Simulation summary

compound  case  method  remark  result
bare NiAl(110) surface  surface Al atom (bonded to 6 Ni and 4 Al, and to S of the adsorbate; level with the adsorbate-free surface's top heavy atom; one of 2 alike) beside adsorbed atomic S, adsorption density 1.08 nm⁻²  r2SCAN+rVV10  -  minimum Al–Ni bond length 2.46 angstrom; Al-Ni bond length (max) 2.59 angstrom; smallest bond length d(Al–Al) 2.89 angstrom; longest Al–Al bond 2.95 angstrom; Al–S bond length to the adsorbate 2.43 angstrom
the gas-phase dissociative ionization e⁻ + SeO2(OH) → SeO2⁺ + OH + 2 e⁻  -  r2SCAN-D4//ωB97X-D3(BJ)  not checked against measurements  minimum energy thermochemically required for the reaction at 0 K 12.69 eV
tetragonal (P42/nmc) Hf0.5Zr0.5O2 with Sr on 6.25% of the cation sites and compensating vacancies on 3.12% of the O sites  clamped to the polar phase's (111) plane at -2% biaxial strain, in its own lowest orientation, one quasi-random Hf15Zr15Sr2O62 cell  r2SCAN+rVV10  the tetragonal cell is distorted, and is tetragonal only on average  Z*(Sr), mean 2.63 e; Z*(Hf), mean 5.22 e; Z*(Zr), mean 5.29 e; Z*(O), mean -2.63 e
single gas-phase pair of neutral Tl and Pb atoms  energetically most favorable electronic state identified  scalar-relativistic r2SCAN  -  ε_HOMO(R = 1 Å) -1.97 eV; ε_HOMO(R = 1.1 Å) -4.27 eV; ε_HOMO(R = 1.2 Å) -6.39 eV; ε_HOMO(R = 1.3 Å) -5.90 eV; ε_HOMO(R = 1.4 Å) -5.44 eV; ε_HOMO(R = 1.5 Å) -5.14 eV
gas-phase EI fragmentation NbFCl + e⁻ → [NbF]⁺ + Cl + 2e⁻  -  CCSD(T)//ωB97X-D3(BJ)  not checked against measurements  minimum energy thermochemically required for the reaction at 0 K 12.58 eV
ruthenium self-diffusion along the symmetric [1-210] tilt grain boundary on the (20-21) plane in hcp Ru  -  PBEsol  the same calculation in r2SCAN missed its lab check; may depend on the cell's width  activation energy in the easiest direction minus the bulk value -2.40 eV
clean (110) facet of Mo  reaction [O]* + MoO2Cl2 → Cl* + [O]MoO2Cl* at a full inhibitor layer of acetic acid (bound by AcOH → C2H3O* + O* + ½ H2; 3.9 per nm²), lateral cell area 1.54 nm², under 10 Pa of gas  transition-state theory on r2SCAN+rVV10  not checked against measurements; an unconfirmed saddle; with estimated vibrations  log10(A / s⁻¹) for the reaction from the adsorbed state at 400 °C 13.2; log10 of the first-order rate constant for reaction of the adsorbed species, in s⁻¹, at 400 °C 2.8
N on O's site in amorphous In-Ga-Zn oxide (In:Ga:Zn = 1:1:4)  at an O site originally bonded to Zn at 1.94 Å, Zn at 1.99 Å, Zn at 2.01 Å, Zn at 2.02 Å, Fermi level at the conduction band minimum, against ½N2 and ½O2  DD-PBE0  a learned potential made the glass; not checked against measurements, and a related check on crystals missed; a single hole may be bound too weakly; one site in one model; may include the glass's own relaxation  E^f (q = 0) 4.56 eV
aqueous cleavage of the Si-Ge bond of Si(OSiH3)2(GeH3)-GeH3 (a cluster model of SiGe under its native oxide) by F⁻  3 added explicit waters, c(etchant) = 1 mol/L, along the associative path  ωB97M-V/C-PCM//B3LYP-D4  this method missed its lab check; the change with temperature is unreliable; rough, as its top isn't a saddle; ωB97M-V's barriers for Ge and SiGe are far above those from measured etch rates  log10(k_Eyring/s⁻¹) per bond at 80 °C with 1 mol/L etchant 3.8
gas-phase reaction SiH3CH2CHCH2 → CH2CHCH2 + SiH3  -  a collision-limit estimate on ωB97M-V//PBE0-D3(BJ) with Lindemann falloff  not checked against measurements  upper-limit log10 k (k in s⁻¹) at 300 °C with 100 Pa of N2 as bath gas -9.8
α-quartz silica  defect pair of a carbon atom occupying an oxygen lattice site and sodium in an interstitial position, charge state -1  r2SCAN  -  net Bader charge of one silicon atom located 3.3 Å from the centre of the defect 3.14 e; net Bader charge of one oxygen atom located 3.4 Å from the centre of the defect -1.64 e; net Bader charge of one silicon atom located 3.7 Å from the centre of the defect 3.14 e; net Bader charge of one oxygen atom located 3.9 Å from the centre of the defect -1.65 e; net Bader charge of one silicon atom located 4.0 Å from the centre of the defect 3.21 e; net Bader charge of one oxygen atom located 4.1 Å from the centre of the defect -1.64 e
Ti-alloyed polar Pca2₁ ZrO2 with Ti on 6.25% of cation sites  (001) epitaxial film, biaxial strain of -3%, alloy modelled by one Zr30Ti2O64 SQS, spatially uniform switching by oxygen transit through the metal planes, via Pbcm  r2SCAN+rVV10  not checked against measurements  ferroelectric switching energy barrier 80.9 meV per formula unit; energy offset of the reversed-polarization state from the starting state, without dopant migration 0.2 meV per formula unit; c-axis spontaneous polarization, half the polarization change on switching 63.0 μC/cm2
gaseous RhMe2  name: dimethylrhodium  r2SCAN-D4//ωB97X-D3(BJ)  not checked against measurements  IE_v 7.93 eV; vertical electron affinity 0.87 eV; adiabatic electron affinity Eea 0.97 eV; vertical photodetachment energy of the anion 0.91 eV
gas-phase EI fragmentation pathway AlH3 + e⁻ → AlH2 + H⁺ + 2e⁻  -  CCSD(T)//ωB97X-D3(BJ)  not checked against measurements  minimum energy thermochemically required for the reaction at 0 K 17.20 eV
antipolar Pbca-Hf0.5Zr0.5O2 with 3.12% of the host cations replaced by calcium and 1.56% of the oxygen sites left vacant to compensate  fully relaxed Zr16Hf15CaO63 supercell, one special quasi-random structure  HSE06 on r2SCAN+rVV10 geometries  not checked against measurements  HOMO energy relative to the polar Pca2_1 phase, anion-aligned -0.11 eV; CBM relative to the polar Pca21 phase's CBM, anion-aligned 0.21 eV
polar orthorhombic (Pca21) HfO2 with Gd on 6.25% of the cation sites and compensating vacancies on 1.56% of the O sites  (111) film at +3% biaxial strain, one quasi-random Hf30Gd2O63 cell, single domain, axis 1 the long one and 3 along the polarization as counted from fluorite  r2SCAN+rVV10  not checked against measurements  stiffness coefficient C11 208 GPa; stiffness coefficient C22 346 GPa; stiffness coefficient C33 349 GPa; stiffness coefficient C23 89 GPa; stiffness coefficient C13 37 GPa; stiffness coefficient C12 59 GPa
gas-phase dissociation SnMe2(vinyl)⁻ → SnMe(vinyl) + CH3⁻  -  ωB97M-V//ωB97X-D3(BJ)  not checked against measurements  dissociation energy D_0 3.24 eV
gaseous SeCl(SH)⁻  doublet, anion of: chloro(sulfanyl)selenium  ωB97X-D3(BJ)  -  Hirshfeld charge on Se -0.18 e; Hirshfeld charge on Cl -0.60 e; q_Hirshfeld(SH) -0.21 e; Hirshfeld spin density on Se 0.65; Hirshfeld spin density on Cl 0.18; Hirshfeld spin population on the sulfanyl ligand 0.17
gas-phase EI fragmentation AlH2I + e⁻ → [AlH2]⁺ + I + 2e⁻  -  PBE0-D3(BJ)//ωB97X-D3(BJ)  not checked against measurements  minimum energy thermochemically required for the reaction at 0 K 10.78 eV
second intermediate in the aqueous cleavage of the Si-Si bond of Si(SiH3)2(OH)-SiH3 (a cluster model of silicon) by water (helped by ethylenediamine)  3 further explicit waters, etchant at 1 mol/L, associative path; at this point: with the bond broken and a new group on the center  B3LYP-D4/C-PCM  -  Si-Si bond distance (bond to the leaving group) 4.103 angstrom
bare TiN(100) surface  HfCl4 adsorbed on a full inhibitor layer of butylphosphonic acid (bound by BuPO3H2 → PC4H10O3* + ½ H2; 5.6 per nm²), less one molecule per cell,, in-plane cell area 1.78 nm²  optB88-vdW//r2SCAN+rVV10  not checked against measurements  E_ads of the molecule (negative = bound) -0.62 eV
vacuum-separated Hf0.5Zr0.5O2 (110) slab containing 16 cation layers and constructed from the monoclinic structure (space group P21/c)  layered order with Hf and Zr each on every other plane, no surface passivation  r2SCAN+rVV10  not checked against measurements  effective CN in cation plane 1, counted from the surface of higher vacuum energy 5.3; effective CN in cation plane 2, counted from the surface of higher vacuum energy 6.5; effective CN in cation plane 3, counted from the surface of higher vacuum energy 6.7; effective CN in cation plane 4, counted from the surface of higher vacuum energy 6.7; effective CN in cation plane 5, counted from the surface of higher vacuum energy 6.8; effective CN in cation plane 6, counted from the surface of higher vacuum energy 6.7
the gas-phase dissociation SnF4(NMe3) → SnF3(NMe3) + F  -  r2SCAN-D4//ωB97X-D3(BJ)  not checked against measurements  bond strength (BDE, 0 K) 4.78 eV
the reaction acac* + NH3* → Hacac* + NH2* on Rh(111)  Hacac: acetylacetone (enol), acac: acetylacetonate  rev-vdW-DF2  -  length of the breaking N-H bond in the transition state 1.76 angstrom; O-H separation at the saddle point for the nascent bond 1.02 angstrom; modulus of the imaginary harmonic frequency of the transition structure on a rigid slab 218 cm⁻¹; net adsorbate charge at the transition state from Bader analysis -0.66 e; zero-point energy correction to the forward activation energy -0.05 eV